Calculated properties

Pb/1T-SnS2 monolayer with one upper-face S monovacancy (one Pb atom, no substrate), adatom site after deposition from below by r²SCAN+rVV10 -> QB(Pb) 1.05 e, Hirshfeld magnetic moment of Pb 0.00 μ_B, M_tot 0.0 μ_B, distance of closest approach between Pb and S atoms 2.60 Å